MACE-MPA-0 (machine-learned potential) gives tetragonal Ni6 Si1 V1 in No. 123 (+1.6% [100] uniaxial strain) an energy relative to the unstrained structure of 1.899 meV atom⁻¹ and a uniaxial stress (+ tensile, − compressive) of 3.471 GPa.
r2SCAN meta-GGA predicts that tetragonal Bi1 La1 Pd6 in No. 123 has an elastic stiffness c33 of 173.1 GPa, an elastic stiffness c44 of 52.81 GPa, a ν (Hill average) of 0.349, a speed of sound (longitudinal, polycrystalline) of 4.050 km/s, a polycrystalline transverse sound velocity of 1.950 km/s and a θD from elastic constants of 249.3 K.
DFT (PBEsol) gives La2PbSnO6 in R3 an energy at which optical absorption first reaches 10 per micrometre of 2.945 eV, a reflectance at 589 nm of 18.45 %, a 589 nm refractive index of 2.506, an extinction coefficient at 589 nm of 0.000, a 193 nm refractive index of 2.255 and an extinction coefficient at 193 nm of 1.313.
DFT (PBEsol) predicts that cubic zinc peroxide in No. 205 (+1% [110] uniaxial strain) has a median energy of optical excitations of 9.139 eV, an energy relative to the unstrained structure of 0.484 meV atom⁻¹ and a uniaxial stress (+ tensile, − compressive) of 1.773 GPa.